Calculated properties

| Crystal | System | Theory | Remark | Result |
|---|---|---|---|---|
| a (100) superlattice of rutile TiO2 and SiO2 | 2 and 2 cation planes in turn, stress-free, space group Pmn21 | r²SCAN+rVV10 | not checked against measurements | effective co-ordination number of silicon 6; maximum displacement d$_{max}$ of Si from its ideal site 0.10 angstrom; maximum displacement d$_{max}$ of O from its ideal site 0.19 angstrom |
| polar orthorhombic (Pca21) HfO$_2$ with 6.25% Si on the cation sites, the dopants filling adjacent cation planes in turn, normal to the b axis | Hf$_{30}$Si$_2$O$_{64}$ supercell, zero stress | r²SCAN+rVV10 | - | ECN(Si) 4.7; average bond length l$_{av}$ of Si 1.758 angstrom; ECN(Hf) 6.5; average bond length l$_{av}$ of Hf 2.118 angstrom; ECN(O) 3.1; average bond length l$_{av}$ of O 2.071 angstrom |
| polar o-ZrO$_2$ with 6.25% of the cations replaced by Si | epitaxially strained to the (111) plane of the polar phase at 0% biaxial strain, in its own lowest-energy orientation, single Zr$_{30}$Si$_2$O$_{64}$ SQS | r²SCAN+rVV10 | - | ECN(Si) 4.8; average bond length l$_{av}$ of Si 1.734 angstrom; ECN(Zr) 6.4; average bond length l$_{av}$ of Zr 2.131 angstrom; ECN(O) 3.0; average bond length l$_{av}$ of O 2.083 angstrom |
| antipolar orthorhombic (Pbca) HfO2 with Si on 6.25% of the cation sites | stress-free, one quasi-random Hf30Si2O64 cell | r²SCAN+rVV10 | - | ECN(Si) 4.7; average bond length l$_{av}$ of Si 1.765 angstrom; ECN(Hf) 6.8; average bond length l$_{av}$ of Hf 2.130 angstrom; ECN(O) 3.2; average bond length l$_{av}$ of O 2.087 angstrom |